{"formula": "H/Si(110) (H-capped everywhere but the reacting site)", "case": "band of the Si-H stretch of SiH bonded to Ge (one mode per cell) at the reacting site after the step SiH2Cl* → SiH* + HCl(g) (at two bonded surface atoms (Ge-SiH2Cl and Ge-H)), 1.3 nm² cell", "xc": "PBEsol", "remark": "the product may have lower forms", "mean length of the stretching bonds [Å]": 1.544}
{"formula": "gaseous Li(Me-amd)", "case": "name: (N,N'-dimethylacetamidinato)lithium", "xc": "ωB97X-D3(BJ)", "Hirshfeld charge on the Li atom [e]": 0.51, "Hirshfeld charge on the N,N'-dimethylacetamidinato ligand [e]": -0.51}
{"formula": "parallel bilayer of boron phosphide on WS2 in AbA Ca stacking", "case": "sites lettered from the bottom, anions in capitals, strained to a common lattice", "xc": "optB86b-vdW", "remark": "not checked against measurements", "electrostatic potential step (vacuum above minus below) [mV]": 155.1, "interlayer breathing mode of rigid layers [cm-1]": 51.3}
{"formula": "Rh", "sg": "Fm-3m", "case": "free-standing 1.76 nm thick (111) film, 8 atomic layers, with 8 N atoms/nm² adsorbed in an ordered layer on the top face", "xc": "PBEsol on rescaled r2SCAN geometries", "remark": "functionals differ widely on its moments", "density of states at the Fermi level (per atom of the conductor) [states/(eV atom)]": 1.41}